{"compound": "a free-standing (110) film of 8 cation layers cut from monoclinic (P21/c) ZrO2", "system": "at -1.5% biaxial strain, bare", "method": "one-shot HSE06 on r2SCAN+rVV10 orbitals and geometries", "remark": "not checked against measurements; the k-mesh can miss a band edge", "χ (bulk CBM, two-surface average) [eV]": 1.44}
{"compound": "unsupported 6-cation-layer Hf₀.₅Zr₀.₅O₂ (110) slab cleaved from the tetragonal P42/nmc phase", "system": "indexed with a = 3.6 Å, b = 3.6 Å, c = 5.2 Å, alternating Hf/Zr layers, coverage of 2 NH₃ per 26 Å² surface cell on each side", "method": "r2SCAN+rVV10", "remark": "not checked against measurements; it may have no barrier to the lower form; sensitive to the arrangement of H; only metastable; the k-mesh can miss a band edge", "χ (bulk CBM, two-surface average) [eV]": 0.76}
{"compound": "freestanding (101)-oriented HfO₂ thin film 8 cation layers thick, cut from the ferroelectric orthorhombic Pca2_1 phase", "system": "polar c axis, coverage of 1 HF per 36 Å² on each face", "method": "r2SCAN+rVV10", "remark": "not checked against measurements; sensitive to the arrangement of H; the k-mesh can miss a band edge", "bulk-referenced electron affinity (positive polarization face) [eV]": 1.69, "electron affinity (EA) based on the bulk conduction band edge, on the face with negative polarisation charge [eV]": 4.30}
{"compound": "freestanding (110) film of cubic-phase CeO₂ (fluorite, space group Fm-3m) with a thickness of 8 cation layers", "system": "in-plane cell optimized, areas taken as A0 (as cut), no surface passivation", "method": "one-shot HSE06 on r2SCAN+rVV10 orbitals and geometries", "remark": "not checked against measurements; one-shot gaps come out too wide in this compound; the k-mesh can miss a band edge", "χ (bulk CBM, two-surface average) [eV]": 1.62}
{"compound": "a free-standing (100) film of 2 cation layers cut from body-centred tetragonal (P42/mnm) ZnO", "system": "indexed on a 5.5 × 5.5 × 3.3 Å cell, bare", "method": "HSE06 on r2SCAN+rVV10 geometries", "remark": "not checked against measurements; the k-mesh can miss a band edge", "χ (bulk CBM, two-surface average) [eV]": 4.02}
{"compound": "free-standing rock-salt (Fm-3m) MgO(100) slab with 8 cation layers", "system": "2×2 cell, with 1 × (O replaced by 2 F) on each face per 35 Å² cell", "method": "one-shot HSE06 on r2SCAN+rVV10 orbitals and geometries", "remark": "not checked against measurements; the k-mesh can miss a band edge", "χ (bulk CBM, two-surface average) [eV]": 1.21}
{"compound": "unsupported ultrathin film of alpha-phase Al₂O₃ (corundum, R-3c) consisting of 6 cation layers parallel to (11-20)", "system": "bare slab, Miller indices for a 4.8 × 4.8 × 13.0 Å cell", "method": "one-shot HSE06 on r2SCAN+rVV10 orbitals and geometries", "remark": "not checked against measurements; the k-mesh can miss a band edge", "χ (bulk CBM, two-surface average) [eV]": 1.50}
{"compound": "a free-standing (001) film of 4 cation layers cut from α-PbO2-type (Pbcn) SnO2", "system": "indexed on a 4.7 × 5.7 × 5.2 Å cell, bare", "method": "one-shot HSE06 on r2SCAN+rVV10 orbitals and geometries", "remark": "not checked against measurements; it may have no barrier to the lower form; a one-shot gap may be too wide; only metastable; the k-mesh can miss a band edge", "EEA from the bulk CB edge on the high-vacuum-level side of the film [eV]": 6.17, "electron affinity measured from the bulk EC to the lower of the two surface vacuum levels [eV]": 5.99}
{"compound": "a free-standing (110) film of 10 cation layers cut from rock salt (Fm-3m) GaN", "system": "bare", "method": "r2SCAN+rVV10", "remark": "not checked against measurements; it may have no barrier to the lower form; only metastable; the k-mesh can miss a band edge", "χ (bulk CBM, two-surface average) [eV]": 4.16}
{"compound": "a free-standing (100) film of 5 cation layers cut from rutile (P42/mnm) TiO2", "system": "bare", "method": "HSE06 on r2SCAN+rVV10 geometries", "remark": "not checked against measurements; the k-mesh can miss a band edge", "χ (bulk CBM, two-surface average) [eV]": 5.09}
{"compound": "a free-standing (100) film of 6 cation layers cut from β (C2/m) Ga2O3", "system": "indexed on a 12.2 × 3.0 × 5.8 Å cell, 2×1 cell, with 2 × (O replaced by NH) on each face per 35 Å² cell", "method": "one-shot HSE06 on r2SCAN+rVV10 orbitals and geometries", "remark": "not checked against measurements; sensitive to the arrangement of H; the k-mesh can miss a band edge", "χ (bulk CBM, two-surface average) [eV]": 2.55}
{"compound": "free-standing (10-11) film of 4 cation layers cut from hexagonal (P-3m1) La2O3", "system": "bare slab, Miller indices for a 3.9 × 3.9 × 6.1 Å cell", "method": "HSE06 on r2SCAN+rVV10 geometries", "remark": "not checked against measurements; the k-mesh can miss a band edge", "χ (bulk CBM, two-surface average) [eV]": -2.76}